Simulation summary

Task: estimate the r²SCAN result for Y4Pd2InGe4 (space group C2/m, No. 12).
Answer: reflectance (450 nm) 48 %, reflectance (550 nm) 51 %, reflectance (633 nm) 53 % and reflectance (650 nm) 53 %